Q: What does r2SCAN+rVV10 give for a neutral missing Te atom (v_Te) in CuBe₂GaTe₄ (I4̄2m) (Te-rich growth conditions)?
A: The defect formation energy is 3.07 eV.

Task: estimate the r²SCAN result for a neutral missing Ba atom (v_Ba) in Ba₄La₂RuSbO₁₂ (C2/m) (Ba-rich chemical potentials, position 4i, (x, y, z) = (0.37, 0, 0.12)).
Answer: defect formation energy 7.80 eV

Q: What does r2SCAN+U give for a neutral Sr vacancy in Sr4Fe4O11 (Cmmm) (site 2b at 0.5 0 0, Sr-rich)?
A: The defect formation energy is 8.68 eV.

Q: What does r²SCAN give for a neutral missing Be atom (v_Be) in ZnBe₃O₄ (I4̄2m) (Wyckoff position 2b (0, 0, 0.5), in the Be-rich limit)?
A: The defect formation energy is 8.46 eV.

Task: estimate the r2SCAN+U result for a neutral missing Te atom (v_Te) in trirutile Fe₂TeO₆ (Te-rich growth conditions).
Answer: defect formation energy 10.26 eV

Q: What does r²SCAN give for a neutral missing S atom (v_S) in Zn₄P₆N₁₂S (I4̄3m) (S-rich growth conditions)?
A: The defect formation energy is 5.01 eV.

Task: estimate the r2SCAN+rVV10 result for a neutral missing Se atom (v_Se) in zinc-blende HgSe (F4̄3m) (Se-rich growth conditions) (remark: ends as Hg on Se's site beside a vacancy of Hg).
Answer: defect formation energy 1.49 eV

Task: estimate the r²SCAN result for a neutral missing Mg atom (v_Mg) in half-Heusler MgNiBi (Mg-rich growth conditions).
Answer: defect formation energy 1.67 eV